At the r2SCAN+D4 level, neutral Va(In) (site 1 of 2) in monoclinic In2Ga5P4As3 (Cm) (28-atom cell, from the pure elements) shows a formation enthalpy of 4.04 eV.